DFT (LDA) predicts that ZrO₂:(Gd,Nb) in the polar Pca2₁ phase, on 3.12% and 3.12% of cation sites respectively (stress-free, one quasi-random Zr30GdNbO64 cell) (remark: not checked against measurements) has a mean optical dielectric constant of 5.53.
DFT-HSE06 gives polar orthorhombic (Pca21) Hf₀.₅Zr₀.₅O₂ with Sc on 12.5% of the cation sites and compensating vacancies on 3.12% of the O sites (stress-free, one quasi-random Hf14Zr14Sc4O62 cell) (remark: not checked against measurements) a mean optical dielectric constant of 4.45.
DFT (LDA) gives polar orthorhombic (Pca21) HfO2 with Al on 12.5% of the cation sites, Ce on 6.25% of the cation sites and compensating vacancies on 3.12% of the O sites (stress-free, one quasi-random Hf26Al4Ce2O62 cell) (remark: not checked against measurements) a mean optical dielectric constant of 5.16.
r2SCAN+rVV10 predicts that the P21/c monoclinic phase of HfO₂ with Lu dopants on 3.12% of cation sites and Nb co-dopants on 3.12% (stress-free, one quasi-random Hf30LuNbO64 cell) (remark: not checked against measurements) has a mean optical dielectric constant of 4.63.